Calculated properties

compound & case & theory & remark & total electron-impact ionization cross section at 70 eV [Å²] & total electron-impact ionization cross section at 100 eV [Å²] & total electron-impact ionization cross section at 200 eV [Å²] & total electron-impact ionization cross section at 500 eV [Å²] & total electron-impact ionization cross section at 1000 eV [Å²] \\
\hline
gaseous HCNH & name: iminomethyl radical & binary-encounter-Bethe (BEB) theory on Hartree-Fock orbitals with an ωB97M-V threshold & not checked against measurements & 4.24 & 4.19 & 3.40 & 2.02 & 1.23 \\
gaseous Ge(OAc)2 & name: bis(acetato)germanium & binary-encounter-Bethe (BEB) theory on Hartree-Fock orbitals with an ωB97M-V threshold & not checked against measurements & 15.9 & 16.1 & 13.5 & 8.26 & 5.09 \\
gaseous SnMe3(GeH3) & name: (germyl)trimethyltin & binary-encounter-Bethe (BEB) theory on Hartree-Fock orbitals with an ωB97M-V threshold & not checked against measurements & 17.5 & 16.5 & 12.5 & 7.03 & 4.19 \\
gaseous SiMe3I & name: iodotrimethylsilane & binary-encounter-Bethe (BEB) theory on Hartree-Fock orbitals with an ωB97M-V threshold & not checked against measurements & 17.3 & 16.3 & 12.3 & 6.93 & 4.14 \\
gaseous Ga(OAc) & name: (acetato)gallium & binary-encounter-Bethe (BEB) theory on Hartree-Fock orbitals with an ωB97M-V threshold & not checked against measurements & 9.59 & 9.67 & 8.18 & 5.17 & 3.27 \\
gaseous SnCl3(NiPr2) & name: trichloro(diisopropylamido)tin & binary-encounter-Bethe (BEB) theory on Hartree-Fock orbitals with an ωB97M-V threshold & not checked against measurements & 29.1 & 28.3 & 22.3 & 13.0 & 7.83 \\
gaseous SiH2I2 & name: diiodosilane & binary-encounter-Bethe (BEB) theory on Hartree-Fock orbitals with an ωB97M-V threshold & not checked against measurements & 13.8 & 12.6 & 9.14 & 4.99 & 2.93 \\
gaseous CBr2I2 & name: dibromodiiodomethane & binary-encounter-Bethe (BEB) theory on Hartree-Fock orbitals with an ωB97M-V threshold & not checked against measurements & 19.3 & 17.9 & 13.2 & 7.34 & 4.35 \\
gaseous Mo(NtBu)2Cl2 & name: bis(tert-butylimido)dichloromolybdenum & binary-encounter-Bethe (BEB) theory on Hartree-Fock orbitals with an ωB97M-V threshold & not checked against measurements; Hartree-Fock's electronic state may differ from DFT's & 33.6 & 32.9 & 26.3 & 15.5 & 9.42 \\
gaseous RhHCl & name: chlorohydridorhodium & binary-encounter-Bethe (BEB) theory on Hartree-Fock orbitals with an ωB97M-V threshold & not checked against measurements; Hartree-Fock's electronic state may differ from DFT's & 9.29 & 9.04 & 7.27 & 4.33 & 2.64 \\
gaseous Co(CO)3(NO) & name: tricarbonyl(nitrosyl)cobalt & binary-encounter-Bethe (BEB) theory on Hartree-Fock orbitals with an ωB97M-V threshold & not checked against measurements; its ionization threshold is unsure; Hartree-Fock's electronic state may differ from DFT's; spin-contaminated & 11.5 & 12.3 & 11.1 & 7.35 & 4.69 \\
gaseous Mg(SH)2 & name: bis(sulfanyl)magnesium & binary-encounter-Bethe (BEB) theory on Hartree-Fock orbitals with an ωB97M-V threshold & not checked against measurements & 11.1 & 10.1 & 7.39 & 4.05 & 2.39 \\
gaseous MoO2F & name: fluorodioxomolybdenum & binary-encounter-Bethe (BEB) theory on Hartree-Fock orbitals with an ωB97M-V threshold & not checked against measurements; Hartree-Fock's electronic state may differ from DFT's & 6.75 & 7.10 & 6.35 & 4.10 & 2.59 \\
gaseous GeMe(OH) & name: hydroxo(methyl)germanium & binary-encounter-Bethe (BEB) theory on Hartree-Fock orbitals with an ωB97M-V threshold & not checked against measurements & 8.24 & 7.95 & 6.25 & 3.64 & 2.20 \\
gaseous Ga(NCO)2 & name: bis(isocyanato)gallium & binary-encounter-Bethe (BEB) theory on Hartree-Fock orbitals with an ωB97M-V threshold & not checked against measurements & 10.1 & 10.4 & 9.03 & 5.80 & 3.68 \\
gaseous PH2(vinyl) & name: vinylphosphine & binary-encounter-Bethe (BEB) theory on Hartree-Fock orbitals with an ωB97M-V threshold & not checked against measurements & 9.14 & 8.67 & 6.63 & 3.77 & 2.26 \\
gaseous CFClBr & name: bromochlorofluoromethyl radical & binary-encounter-Bethe (BEB) theory on Hartree-Fock orbitals with an ωB97M-V threshold & not checked against measurements & 9.01 & 8.86 & 7.13 & 4.24 & 2.59 \\
gaseous TeBr & name: tellurium monobromide & binary-encounter-Bethe (BEB) theory on Hartree-Fock orbitals with an ωB97M-V threshold & not checked against measurements & 9.08 & 8.29 & 6.00 & 3.28 & 1.93 \\
gaseous NbOF & name: fluorooxoniobium & binary-encounter-Bethe (BEB) theory on Hartree-Fock orbitals with an ωB97M-V threshold & not checked against measurements; Hartree-Fock's electronic state may differ from DFT's & 6.60 & 6.70 & 5.73 & 3.60 & 2.24 \\
gaseous MoOF3 & name: trifluorooxomolybdenum & binary-encounter-Bethe (BEB) theory on Hartree-Fock orbitals with an ωB97M-V threshold & not checked against measurements; Hartree-Fock's electronic state may differ from DFT's & 6.74 & 7.34 & 6.86 & 4.59 & 2.93 \\
gaseous SnCl(OH)2 & name: chlorodihydroxotin & binary-encounter-Bethe (BEB) theory on Hartree-Fock orbitals with an ωB97M-V threshold & not checked against measurements & 9.68 & 9.54 & 7.71 & 4.59 & 2.80 \\
gaseous CaI2 & name: calcium diiodide & binary-encounter-Bethe (BEB) theory on Hartree-Fock orbitals with an ωB97M-V threshold & not checked against measurements & 14.4 & 12.8 & 9.00 & 4.81 & 2.80 \\
gaseous BeI & name: beryllium monoiodide & binary-encounter-Bethe (BEB) theory on Hartree-Fock orbitals with an ωB97M-V threshold & not checked against measurements & 7.48 & 6.72 & 4.77 & 2.58 & 1.51 \\
gaseous InH(OMe)2 & name: hydridodimethoxoindium & binary-encounter-Bethe (BEB) theory on Hartree-Fock orbitals with an ωB97M-V threshold & not checked against measurements & 13.1 & 13.1 & 11.0 & 6.79 & 4.21 \\
gaseous MgI(OH) & name: hydroxoiodomagnesium & binary-encounter-Bethe (BEB) theory on Hartree-Fock orbitals with an ωB97M-V threshold & not checked against measurements & 9.72 & 9.01 & 6.73 & 3.79 & 2.26 \\
gaseous SiCl3(NHtBu) & name: (tert-butylamino)trichlorosilane & binary-encounter-Bethe (BEB) theory on Hartree-Fock orbitals with an ωB97M-V threshold & not checked against measurements & 23.5 & 22.9 & 18.1 & 10.5 & 6.35 \\
gaseous Se(NEtMe)(OH) & name: (ethylmethylamido)(hydroxo)selenium & binary-encounter-Bethe (BEB) theory on Hartree-Fock orbitals with an ωB97M-V threshold & not checked against measurements & 15.6 & 15.3 & 12.2 & 7.17 & 4.35 \\
gaseous IrCl(OH) & name: chloro(hydroxo)iridium & binary-encounter-Bethe (BEB) theory on Hartree-Fock orbitals with an ωB97M-V threshold & not checked against measurements; its ionization threshold is unsure; Hartree-Fock's electronic state may differ from DFT's & 9.56 & 9.49 & 7.80 & 4.72 & 2.90 \\
gaseous HfBr2 & name: hafnium dibromide & binary-encounter-Bethe (BEB) theory on Hartree-Fock orbitals with an ωB97M-V threshold & not checked against measurements; Hartree-Fock's electronic state may differ from DFT's; spin-contaminated & 12.7 & 11.8 & 8.82 & 4.95 & 2.95 \\
gaseous SiMe3(tBu) & name: (tert-butyl)trimethylsilane & binary-encounter-Bethe (BEB) theory on Hartree-Fock orbitals with an ωB97M-V threshold & not checked against measurements & 22.6 & 21.9 & 17.1 & 9.91 & 5.98 \\
gaseous Co(O)H2 & name: dihydridooxocobalt & binary-encounter-Bethe (BEB) theory on Hartree-Fock orbitals with an ωB97M-V threshold & not checked against measurements; Hartree-Fock's electronic state may differ from DFT's; a species has a lower, rearranged form & 4.82 & 4.97 & 4.45 & 2.97 & 1.91 \\
gaseous CHF2CHF & name: 1,2,2-trifluoroethyl radical & binary-encounter-Bethe (BEB) theory on Hartree-Fock orbitals with an ωB97M-V threshold & not checked against measurements & 6.05 & 6.51 & 5.96 & 3.92 & 2.49 \\